Calculated properties

r2SCANh predicts that monoclinic Ta2Ti4O13 [No. 15] has a volume of 10.8 Å³/atom.